## (1 1 0)-oriented Li3SbO4 surface (space group P2/c, No. 13), 7.6 Å thick film
hybrid DFT (HSE06) results
valence band maximum below the vacuum level: 5.57 eV

## Ti3V3C5N (space group P4/mmm), neutral C vacancy (site 1 of 3), 48-atom cell
r2SCAN+D3(BJ)-ATM results
remark: doubtful
near-Fermi-level density of states (DOS, window half-width ≈ 0.4 eV): 0.427 states/eV per atom
near-E_F spin polarization: 1.46 %
net μ_spin per cell: 0.556 μ_B
largest single-site spin moment (m_max): 0.939 μ_B

## CdZn2Be2SSe4 (space group Imm2, No. 44)
DFT (r2SCAN) results
average volume per atom: 20.8 Å³/atom

## Zr5Ge3N (space group P63/mcm, No. 193), B_N, 1 out of 4
r2SCAN+SOC results
remark: doubtful: it includes the strain energy of another functional's geometry
energy of substitution: 2.80 eV

## tetragonal WBaO4
TASK results
theoretical width of the largest electronic gap close to E_F: 5.902 eV
theoretical energy of the lowest unoccupied state relative to the highest occupied state: 5.902 eV

## AgPd2Zr (space group P4/mmm, No. 123)
DFT-PBEsol results
theoretical band gap: 0.00 eV

## Zn10Co2Y (space group C2/m, No. 12)
hybrid DFT (HSE06) results
near-Fermi-level density of states (DOS, window half-width ≈ 0.4 eV): 0.302 states/eV per atom
near-E_F spin polarization: -4.47 %
largest single-site spin moment (m_max): 1.879 μ_B

## TiRh3 (space group Pm-3m), (111) surface, 13.2 Å film
optB88-vdW results
remark: doubtful: it includes the strain energy of another functional's geometry
surface energy: 2.41 J/m2

## Sc2YN3 (space group Pmmn, No. 59)
optB86b-vdW results
theoretical energy of the lowest unoccupied state relative to the highest occupied state: 0.027 eV

## CuHf2As4 (space group P-4m2, No. 115), Ni_Cu, 1 out of 4
DFT-PBEsol results
energy of substitution: -0.64 eV

## (10-10)-oriented Pb6STe5 surface (space group P-3m1, No. 164), 3.9 Å thick film
optPBE-vdW results
valence band maximum below the vacuum level: 4.61 eV

## B7P4AsSb2 (space group Cm, No. 8), neutral Li_i, 42-atom supercell, elemental reference states
MS1 results
remark: doubtful: it includes the strain energy of another functional's geometry
formation enthalpy: 1.63 eV

## Rb2TeAt6 (space group I4/m, No. 87)
hybrid DFT (HSE06) results
theoretical direct gap E_g,dir: 1.891 eV

## Heusler GaMnCo2, Re_Ga, Re doping level: 25%
PBEsol+DMFT results
largest lasting magnetic moment of any d shell in the paramagnetic regime: 3.513 μ_B
max. instantaneous d moment: 3.667 μ_B

## CdMgBa2 (space group P4/mmm, No. 123)
DFT-PBEsol results
polycrystalline P-wave velocity: 2.808 km s⁻¹
aggregate shear-wave velocity V_S: 1.607 km s⁻¹
Debye temperature (elastic): 159.2 K

## NbMoS4 (space group Pmmn)
rev-vdW-DF2 results
formation energy from the elements: -1.11 eV per atom

## wurtz-stannite CdCu2SiS4, As_S (site 1 of 3), 1 out of 16
hybrid DFT (HSE06) results
remark: doubtful: it includes the strain energy of another functional's geometry
energy of substitution: 1.92 eV

## Nb3TaC2N2 (space group P-6m2, No. 187)
optB88-vdW results
remark: doubtful: it includes the strain energy of another functional's geometry
formation energy from the elements: -0.97 eV per atom

## HfZr4C4 (space group I4/m), (100) surface, 11.1 Å film
DFT (r2SCAN) results
near-Fermi-level density of states (DOS, window half-width ≈ 0.2 eV): 0.258 states/eV per atom

## AlMn3Nb2 (space group P63/mmc, No. 194)
hybrid DFT (HSE06) results
theoretical band gap: 0.00 eV

## BiCdBaF (space group P4/nmm, No. 129)
r2SCAN+D3(BJ) results
average volume per atom: 26.4 Å³/atom

## TaHf2S4Se2 (space group P3m1, No. 156), Fe_Ta, 1 out of 4
PET-OMat-S (machine-learned potential) results
remark: doubtful: it includes the strain energy of another functional's geometry
energy of substitution: 1.69 eV

## InGa2AlSe6 (space group C2/c)
DFT (LDA) results
average volume per atom: 23.0 Å³/atom

## Ga4In4P3As5 (space group Pm, No. 6), C_As (site 3 of 5), 1 out of 10
SCAN+rVV10 results
theoretical width of the largest electronic gap close to E_F: 0.428 eV
theoretical energy of the lowest unoccupied state relative to the highest occupied state: 0.000 eV